Crystal & Symmetry & Functional & Result \\
\hline
orthorhombic Sc2Cu2Ga & Immm, #71 & r2SCAN & states at the Fermi level per eV per atom of its element (Sc 3d) 1.09; states at the Fermi level per eV per atom of its element (Cu 3d) 0.094; states at the Fermi level per eV per atom of its element (Ga 4s) 0.029; states at the Fermi level per eV per atom of its element (Ga 4p) 0.37 \\
triclinic Bi2MnCrO6 & P1, #1 & r²SCAN+U & site moments (Mn) 3.36 μB; site moments (Cr) 2.43 μB \\
monoclinic Mn4CrO8 & C2/m, #12 & r²SCAN+U & electron effective mass 1.00 m_e \\
triclinic Sr3ZnCoO6 & P-1, #2 & r²SCAN+U & hole mass (at 7° from [110]) 1.6 m_e; hole mass (at 23° from c) 6.8 m_e; hole mass (at 21° from [1−1−1]) 11 m_e \\
orthorhombic La2Ni9Ga & Cmmm, #65 & r2SCAN & resistivity times mean free path along worst axis 16.4 ×10⁻¹⁶ Ω m²; spin polarisation of current 15 % \\
orthorhombic Cu4Au3In & Pmma, #51 & r2SCAN & field gradient Vzz (In) 1.52 ×10²¹ V/m²; field gradient's asymmetry (In) 0.23; quadrupole coupling size (In) 28.4 MHz; highest NQR line (In) 4.71 MHz \\
monoclinic K3Mg2US6 & C2/m, #12 & r2SCAN & band centre from the valence band top (filled shells, S 3p) -1.83 eV \\
tetragonal CrRh4 & I4/m, #87 & r2SCAN & elastic constant (C16) -33.0 GPa \\
monoclinic KLi3U2Se6 & C2/m, #12 & r²SCAN+rVV10 & magnetisation 0.15 T \\
hexagonal Hf4GePN2 & P-6m2, #187 & r2SCAN & absorption of a small sphere in water (400 to 700 nm) 14 μm²/μm³; absorption of a small sphere in water (700 to 1350 nm) 4.8 μm²/μm³ \\
triclinic SbICl6 & P-1, #2 & r²SCAN+rVV10 & hole mass (at 10° from [111]) 3.9 m_e; hole mass (at 9° from a) 14 m_e; hole mass (at 16° from [11−1]) 26 m_e \\
monoclinic KLiMgS2 & C2/m, #12 & r²SCAN + spin-orbit coupling & r2SCAN gap with the coupling 3.58 eV \\